First-principles data

Within DFT (r2SCAN), Hg6Ge2O7 in C2/m is found to have an electrons per atom (filled shells, O 2p) of 5.1 and a band centre from the valence band top (filled shells, O 2p) of -2.72 eV.

C10H14LiN5O3 in P-1, #2 was studied in r2SCAN+rVV10, where its elastic constant (C24) equals -2.6 GPa, its elastic constant (C25) equals -0.2 GPa, its elastic constant (C26) equals -1.0 GPa, its elastic constant (C34) equals -0.5 GPa, its elastic constant (C35) equals 3.5 GPa and its elastic constant (C36) equals 1.3 GPa.

Sr2ZnNbO6 in R-3 was studied in DFT (r2SCAN), where its volume equals 12.6 Å³/atom.

Within hybrid DFT (HSE06), As2Bi in C2/m, #12 is found to have a computed band gap of 0.00 eV.

germanium diiodide (GeI2) in R-3m, #166 was studied in r2SCAN+rVV10, where its electron mass (in the ab plane) equals 0.25 m_e and its electron mass (along c) equals 1.9 m_e.

Ti2RhGa in Cmmm was studied in DFT (r2SCAN), where its interband ε2 (3 eV) equals 15 and its interband ε2 (5 eV) equals 10.

Within DFT (r2SCAN), SbSi2Ti8 in C2/m, #12 is found to have a states at the Fermi level per eV per atom of its element (Ti 3d) of 0.75, a states at the Fermi level per eV per atom of its element (Si 3p) of 0.076, a states at the Fermi level per eV per atom of its element (Sb 5s) of 0.005 and a states at the Fermi level per eV per atom of its element (Sb 5p) of 0.073.

Within r2SCAN+rVV10 shifted to the HSE06 gap, cadmium tetrabromoaluminate (CdAl2Br8) in C2/m, #12 is found to have a refractive index at 589 nm (along b) of 1.83, a refractive index at 589 nm (at 44° from a) of 1.87 and a refractive index at 589 nm (at 40° from c) of 1.89.

Fe2KSe3 in Cmcm, #63 was studied in DFT (r2SCAN), where its elastic constant (C44) equals 4.9 GPa, its elastic constant (C55) equals 10.8 GPa and its elastic constant (C66) equals 10.3 GPa.

FeO6Ra2Ta in Fm-3m, #225 was studied in r2SCAN+U shifted to the HSE06 gap, where its onset of direct absorption at 10 per μm equals 3.54 eV, its direct absorption at 589 nm equals 0.00 per μm and its efficiency of an ideal solar cell 0.5 μm thick by direct absorption equals 2.6 %.

Within DFT (r2SCAN), Ta5Mo2 in P-1 is found to have a reflectance (450 nm) of 52 %, a reflectance (550 nm) of 55 %, a reflectance (633 nm) of 56 % and a reflectance (650 nm) of 57 %.

O14Pb5Ti5 in P1, #1 was studied in hybrid DFT (HSE06), where its computed band gap equals 1.36 eV.